First-principles data

crystal, symmetry, theory, remark, enthalpy of mixing ΔH_mix from the P4/mmm end members HfCoPt₂ and HfFePt₂ [meV/atom]
Pt₆CoFe₂Hf₃, "C2/m, monoclinic", HISS, doubtful, 2.933
Pt₆Co₂FeHf₃, "C2/m, monoclinic", HSE, doubtful, 3.206